Compound, Space group, Case, Theory, Remark, Result
GaN2Y, "C2/m, No. 12", -, PBEsol, -, cell volume per atom 12.2 Å3/atom
GaBNSb, Cmm2, -, mTASK, -, D(E) averaged from about 0.2 eV below to about 0.2 eV above E_F 0.179 states/eV per atom; average v_F 7.267 10⁵ m/s
silicon tetrafluoride, "I-43m, No. 217", at 2 GPa, M11, -, computed electronic band gap 16.16 eV
AlSc2, "P6_3/mmc, No. 194", -, optB88-vdW, -, D(E) averaged from about 0.2 eV below to about 0.2 eV above E_F 1.362 states/eV per atom
H2O6P2Zr, "P-3m1, No. 164", biaxially strained by -1.6% in the (0001) plane, HSE06+D3, -, computed electronic band gap 6.37 eV
AlGa2In2Sb5, "C222_1, No. 20", biaxially strained by +1% in the (001) plane, HSE06, -, computed electronic band gap 0.60 eV
Co7Ni3, "C2/m, No. 12", -, MACE-MPA-0 (machine-learned potential), -, G_H 115.3 GPa; aggregate Young's modulus Y (VRH) 294.2 GPa; Poisson's ratio (Voigt–Reuss–Hill average) 0.276; longitudinal wave velocity of the polycrystalline aggregate 6.458 km/s; transverse acoustic velocity v_T in polycrystalline form 3.594 km/s; Θ_D (elastic) 536.6 K
VZnHgGa, Pmma, -, HISS, doubtful: it includes the strain energy of another functional's geometry, configurational energy (Pmmm ordering taken as zero) 21.71 meV per atom